Calculated properties

[a mean-field microkinetic model on RPBE//rev-vdW-DF2 (worse than guessing on published processes)] thermal ALD of CoSi₂ on Co/Si-terminated CoSi₂(110) using Co(CO)₃(NO) and then SiH₂I₂, doses: 10 Pa for 2 s then 100 Pa for 10 s, with 5 s purges (remark: this model missed its lab check; the model has no sink for the precursor's carbon, so any that stays limits growth; some by-products' volatility is assumed; saturation is unsure, as dense layers rebuild the surface; no growth of CoSi2, with solid Si3N4 favoured; that may be false, as this functional puts deposition too far uphill): net Co loading per cycle at T = 100 °C = 0.00 atoms/nm², net Si loading per cycle at T = 100 °C = 0.00 atoms/nm², net Co loading per cycle at T = 200 °C = 0.00 atoms/nm², net Si loading per cycle at T = 200 °C = 0.027 atoms/nm²
[a mean-field microkinetic model on RPBE//rev-vdW-DF2 (worse than guessing on published processes)] thermal (non-plasma) ALD of Co onto Co(0001) with sequential Co(tmeda)Cl₂ and SiH₄ exposures, Co(tmeda)Cl₂ first, doses: 10 Pa for 2 s then 100 Pa for 10 s, with 5 s purges, tmeda: tetramethylethylenediamine (remark: this model missed its lab check; the model has no sink for the precursor's carbon, so any that stays limits growth; some by-products' volatility is assumed; saturation is unsure, as dense layers rebuild the surface; self-limited growth, with solid CoSi favoured): net Co loading per cycle at T = 300 °C = 0.73 atoms/nm²
[a mean-field microkinetic model on RPBE//rev-vdW-DF2 (worse than guessing on published processes)] thermal ALD of CoAl on Al/Co-terminated CoAl(110) from Co(Me-amd)2, then AlH3(N(CH3)3), doses: 10 Pa for 2 s then 100 Pa for 10 s, with 5 s purges, Me-amd: N,N'-dimethylacetamidinate (remark: this model missed its lab check; the model has no sink for the precursor's carbon, so any that stays limits growth; the cycles deposit an excess of the co-reactant's metal; the co-reactant alone keeps depositing its own metal): net Co loading per cycle at T = 200 °C = 0.014 atoms/nm²